Calculated properties

| formula | symmetry | method | computed band gap [eV] |
|---|---|---|---|
| Ba4HfSb4 | P-43n, #218 | r2SCAN+rVV10 | 1.25 |